Crystal & Functional & Remark & Refractive index at 633 nm \\
\hline
melt-quenched amorphous SnO2-In2O3-ZrO2-ZnO (21.2 mol% In2O3, 20.6 mol% ZrO2 and 14.5 mol% ZnO, balance SnO2) & r2SCAN with HSE06's shift & a learned potential made the glass & 2.076 \\